Computed values

According to r²SCAN, GaTiSbO6 (P42nm) (at 600 K) has a cubic forces at classical thermal displacements percent of harmonic of 19, a four phonon percent of heat carrying phonons scattering of 8 and a tunnelling percent of conductivity of 15.

At the r²SCAN level, Al3Li4Ge3O12Cl sodalite (at 300 K) shows a cubic forces at classical thermal displacements percent of harmonic of 16, a four phonon percent of heat carrying phonons scattering of 7 and a tunnelling percent of conductivity of 8.

According to r²SCAN, BaDy2O4 (Pnma) (at 300 K) has a cubic forces at classical thermal displacements percent of harmonic of 15, a four phonon percent of heat carrying phonons scattering of 5 and a tunnelling percent of conductivity of 7.

At the r2SCAN+rVV10 level, NbCrS5 (P21/m, #11) (at 300 K) shows a cubic forces at classical thermal displacements percent of harmonic of 17, a four phonon percent of heat carrying phonons scattering of 4 and a tunnelling percent of conductivity of 2.

According to r²SCAN, RhScZnO4 (Imma, #74) (at 600 K) has a cubic forces at classical thermal displacements percent of harmonic of 24, a four phonon percent of heat carrying phonons scattering of 12 and a tunnelling percent of conductivity of 5.

At the r2SCAN+rVV10 level, SnSb4Te7 (P-3m1, #164) (at 300 K) shows a cubic forces at classical thermal displacements percent of harmonic of 21, a four phonon percent of heat carrying phonons scattering of 10 and a tunnelling percent of conductivity of 19.

At the r²SCAN level, BaGeB2Se6 (P1, #1) (at 300 K) shows a cubic forces at classical thermal displacements percent of harmonic of 16, a four phonon percent of heat carrying phonons scattering of 6 and a tunnelling percent of conductivity of 4.

At the r2SCAN+rVV10 level, CaMg2BiAs (P3m1) (at 600 K) shows a cubic forces at classical thermal displacements percent of harmonic of 28, a four phonon percent of heat carrying phonons scattering of 12 and a tunnelling percent of conductivity of 6.

According to r²SCAN, V5KSe8 (Cm, #8) (at 300 K) has a cubic forces at classical thermal displacements percent of harmonic of 19, a four phonon percent of heat carrying phonons scattering of 11 and a tunnelling percent of conductivity of 10.

At the r²SCAN level, ZnKP (P63/mmc, #194) (at 300 K) shows a cubic forces at classical thermal displacements percent of harmonic of 20, a four phonon percent of heat carrying phonons scattering of 22 and a tunnelling percent of conductivity of 1.

At the r²SCAN level, HfRu2Si (Fm-3m, #225) (at 300 K) shows a cubic forces at classical thermal displacements percent of harmonic of 10, a four phonon percent of heat carrying phonons scattering of 4 and a tunnelling percent of conductivity of 1.

According to r2SCAN+U, triple perovskite barium nickel niobate (at 600 K) has a cubic forces at classical thermal displacements percent of harmonic of 20, a four phonon percent of heat carrying phonons scattering of 11 and a tunnelling percent of conductivity of 23.